DFT results

With LDA, we obtain for Ag substituting for Cu in Ti3Co2Cu3 (P-62m) (1 in 9) a density of states within about 0.4 eV of the Fermi level of 0.728 states/eV per atom.